DFT results

compound & symmetry & system & method & remark & result \\
\hline
Cd$_{3}$SSe$_{3}$Sn & R3m & at 1.5 GPa & HSE06 & - & density of states N(E) averaged over approximately E$_{F}$ ± 0.2 eV 0.057 states/eV per atom \\
Pd5Ge & R32 & - & HSE06 & - & density of states N(E) averaged over approximately E$_{F}$ ± 0.2 eV 0.481 states/eV per atom \\
intermetallic SrNiAgGa & R3m & same cell size and shape as SrNiCuGa & r2SCAN & - & density of states N(E) averaged over approximately E$_{F}$ ± 0.2 eV 0.510 states/eV per atom; average Fermi velocity 6.163 10⁵ m/s \\
Sc4Sb3S & Cmmm & on the lattice of Sc4As3S & r2SCAN+SOC & - & density of states N(E) averaged over approximately E$_{F}$ ± 0.2 eV 0.282 states/eV per atom \\
yttrium carbide (Y$_{5}$C) & R$\bar{3}$m & - & optPBE-vdW & - & density of states N(E) averaged over approximately E$_{F}$ ± 0.2 eV 1.144 states/eV per atom \\
Al$_{5}$Si$_{3}$Sr$_{2}$ & P$\bar{4}$m2 & same cell size and shape as Sr$_{2}$Ga$_{3}$Al$_{5}$ & HISS & doubtful & density of states N(E) averaged over approximately E$_{F}$ ± 0.2 eV 0.339 states/eV per atom \\
intermetallic Al$_{4}$RhNi & I422 & - & optB86b-vdW & - & density of states N(E) averaged over approximately E$_{F}$ ± 0.2 eV 0.433 states/eV per atom \\
ordered TiRh$_{2}$Si$_{0.5}$Ge$_{0.5}$ & Cmmm & -0.75% biaxial strain parallel to (001) & r2SCAN & - & density of states N(E) averaged over approximately E$_{F}$ ± 0.2 eV 0.393 states/eV per atom; E$_{strain}$ 2.437 meV per atom; average of the two in-plane principal stresses (tension taken as positive) -3.793 GPa \\
intermetallic ZrNb$_{2}$W$_{3}$ & P4/mmm & - & SCAN+rVV10 & - & density of states N(E) averaged over approximately E$_{F}$ ± 0.2 eV 0.949 states/eV per atom \\
MnFeZn4 & P4/mmm & - & HSE06 & - & density of states N(E) averaged over approximately E$_{F}$ ± 0.2 eV 0.262 states/eV per atom; spin polarisation of the electronic states near the Fermi level -22.08 %; max. atomic spin moment m$_{s}$ 4.223 Bohr magnetons \\
TiO & P-62m & -2.4% biaxial strain in the (10-10) plane, other dimensions held & LDA & - & density of states N(E) averaged over approximately E$_{F}$ ± 0.2 eV 0.131 states/eV per atom; E$_{strain}$ 23.42 meV per atom; average of the two in-plane principal stresses (tension taken as positive) -16.87 GPa \\
CGe$_{3}$Si$_{2}$Sn$_{2}$ & Amm2 & uniaxial strain ε = -3% along [001] & HSE06 & doubtful: the k-mesh, or the interpolation on it, may be too coarse & density of states N(E) averaged over approximately E$_{F}$ ± 0.2 eV 0.085 states/eV per atom \\
nickel zinc silicide (Ni$_{3}$ZnSi$_{2}$) & P6/mmm & - & AM05 & - & density of states N(E) averaged over approximately E$_{F}$ ± 0.2 eV 0.454 states/eV per atom \\
Nb2Mo4IrAl & Pm & - & SOGGA11 & - & density of states N(E) averaged over approximately E$_{F}$ ± 0.2 eV 1.149 states/eV per atom \\
LiMoOsGa & F-43m & - & HSE06 & - & density of states N(E) averaged over approximately E$_{F}$ ± 0.2 eV 0.041 states/eV per atom; Hill shear modulus 93.08 GPa; VRH Young's modulus 243.8 GPa; elastic stiffness coefficient c$_{11}$ 289.7 GPa; elastic stiffness coefficient c$_{12}$ 175.3 GPa; elastic stiffness coefficient c$_{44}$ 129.1 GPa \\
intermetallic ScAlGa & Cmcm & - & PBEsol & - & density of states N(E) averaged over approximately E$_{F}$ ± 0.2 eV 0.517 states/eV per atom; Hill shear modulus 55.45 GPa; VRH Young's modulus 137.8 GPa; Drude plasma energy ħω_p averaged over directions 4.106 eV; direction-averaged ρλ 14.56 10⁻¹⁶ Ω m²; ν$_{H}$ 0.242 \\